Calculated properties

MACE-MPA-0 (machine-learned potential) predicts that the (11-20) C1 Hf2 N2 V1 surface (P3m1, trigonal) (7.9 Å film) has a surface energy of 2.35 J/m2.
r2SCAN+SOC gives Hf1 N4 Nb1 Ta2 (P3m1, trigonal) (remark: doubtful: it includes the strain energy of another functional's geometry) a formation energy of -1.39 eV/atom.
r2SCAN predicts that a neutral carbon monovacancy (V(C)) (site 1 of 2) in C3 Nb2 Ti1 (C2/m, monoclinic) (36-atom cell, from the pure elements) has a formation energy of 0.35 eV.
SCAN+rVV10 gives a neutral hafnium monovacancy (V(Hf)) in Hf1 Si2 Ta2 (P4/mbm, tetragonal) (30-atom cell, from the pure elements) (remark: doubtful: it includes the strain energy of another functional's geometry) a formation energy of 3.82 eV.
SCAN+rVV10 gives Pt4 Si4 Ti1 Zr2 (Immm, orthorhombic) a formation energy of -1.13 eV/atom.
PBEsol gives a neutral interstitial hydrogen atom (Hᵢ) in Ba1 Ga1 Ir1 O6 (P312, trigonal) (27-atom cell) a density of states within about 0.4 eV of the Fermi level of 0.617 states/eV per atom.
r2SCAN predicts that a (11-20) film of Li2TlAsI6 (about 11 Å thick (on the ordered crystal's own axes), with Cl for the outermost I) (remark: doubtful: a label or description may not fit the structure that was computed) has an electron affinity of 4.34 eV.
r2SCAN predicts that the (110) surface of Ag13In2 (P-1) (7.8 Å film) has a work function of 4.17 eV.
LDA gives the (1 1 0) Cu1 Mg2 Ni1 surface (Fm-3m, cubic) (4.3 Å film) a work function of 3.10 eV.
HSE12 gives a (1 0 0)-oriented surface of strontium molybdate(VI) (Cmcm, orthorhombic) (3.8 Å film) a computed smallest direct gap of 6.528 eV.
LDA predicts that the (1 1 0) Mo2 Ta1 W1 surface (P4/mmm, tetragonal) (6.7 Å film) (remark: doubtful: it includes the strain energy of another functional's geometry) has a surface energy of 3.58 J/m2.
HSE06 gives the (1 1 0) Fe2 Ni1 Pt3 surface (P4/mmm, tetragonal) (7.6 Å film) a magnetic moment of 1.51 μB/atom.
HISS predicts that Ni6Au2Sn4BiSb (P1) has a computed band gap of 0.00 eV.
HSE12s predicts that Pd1 Se3 Sn1 (P2₁/m, monoclinic) has a computed band gap of 0.00 eV.
HSE06 gives lutetium substituting for yttrium (Lu(Y)) in Ga1 Te1 Y2 (R-3m, rhombohedral) (1 in 14) a density of states within about 0.4 eV of the Fermi level of 0.336 states/eV per atom.
BEEF-vdW predicts that Br6 Cs2 Np1 (Fm-3m, cubic) (remark: not the ground state) has a computed widest gap near the Fermi level of 0.818 eV and a computed gap between filled and empty levels of 0.818 eV.
r2SCAN gives the (110) surface of HfZr4C5 (I4/mmm) (9.3 Å film) a density of states within about 0.2 eV of the Fermi level of 0.138 states/eV per atom.
PET-OMat-S (machine-learned potential) predicts that gallium substituting for gold (Ga(Au)) in Au1 Ba2 Zn3 (Fmmm, orthorhombic) (1 in 4) has a substitution energy of 0.76 eV.
r2SCAN+SOC predicts that a neutral tin monovacancy (V(Sn)) (12-fold site) in La1 Rh1 Sn5 (P4/mmm, tetragonal) (28-atom cell) has a density of states within about 0.4 eV of the Fermi level of 0.450 states/eV per atom.
r2SCAN predicts that SrMgAl3Si (P3m1) has a computed band gap of 0.00 eV.
HSE06 gives the (110) surface of MgRhCuSn (F-43m) (4.4 Å film) a work function of 3.67 eV.
r2SCAN+D3(BJ)-ATM gives a neutral O vacancy (next to 6 La) in La3Y2LuO9 (P3m1) (45-atom cell, from the pure elements) a formation energy of 6.92 eV.
r2SCAN gives the (110) surface of Ti2TaNbC4 (P4mm) (8.8 Å film) a computed band gap of 0.00 eV.
HSE06 predicts that the (0 1 0) Cu2 Hf1 S3 surface (P2₁/m, monoclinic) (3.6 Å film) has an ionization potential of 6.09 eV.
r2SCAN gives Ag1 Ba1 Sb1 Se3 (P2₁/m, monoclinic) an electron effective mass of 0.29 m_e.
r2SCAN predicts that Cu3 La1 P2 (C2/m, monoclinic) (remark: without LO-TO splitting) has a highest zone-center phonon of 343 cm-1.
HSE06 predicts that lithium substituting for gallium (Li(Ga)) (next to 8 Ga and 1 Ge) in Ga8 Ge1 (C2/m, monoclinic) (1 in 24) (remark: doubtful) has a substitution energy of -0.55 eV.
TM gives the (1 0 0) As2 Ir2 Sr1 surface (I4/mmm, tetragonal) (6.1 Å film) a work function of 4.14 eV.
r2SCAN predicts that a neutral gallium monovacancy (V(Ga)) (site 2 of 5) in Al2 As2 Ga5 Sb5 (P1, triclinic) (28-atom cell) has a mean outward shift of the defect site's first shell of neighbours of -0.274 Å and a largest shift of a host atom of 0.693 Å.
PBEsol predicts that Ga6 S2 Se1 Y6 (C2/m, monoclinic) has a density of states within about 0.4 eV of the Fermi level of 0.244 states/eV per atom and an energy of mixing from Y2Ga2Se and Y2Ga2S in the R-3m structure of 2.511 meV/atom.
PBEsol gives Rh1 W1 (P4/mmm, tetragonal) a lowest optical phonon at the zone centre (negative if imaginary) of 142.8 cm⁻¹.
PBEsol gives Cs2 Si1 Zn1 (Cmcm, orthorhombic) a transverse speed of sound in a polycrystal of 1.024 km/s and an elastic Debye temperature of 104.0 K.